{"compound": "IrReAs₂Te₂", "space_group": "P2₁", "method": "r2SCAN+rVV10", "minimum optical phonon frequency at q = 0 [1/cm]": 87, "highest zone-centre vibrational frequency including the LO shift [1/cm]": 264}